| Compound | Space group | Functional | Result |
|---|---|---|---|
| ScNaSTe | Cc | WC | E_f -1.44 eV/atom |
| AgHg2GaSe3S | Cm | r²SCAN | ρ 6.707 g/cm³; average nearest-neighbour interatomic distance 2.447 Å; unit-cell parameter a 8.527 Å; b 8.523 Å; unit cell dimension c 7.137 Å; lattice angle β of the conventional cell 126.0 ° |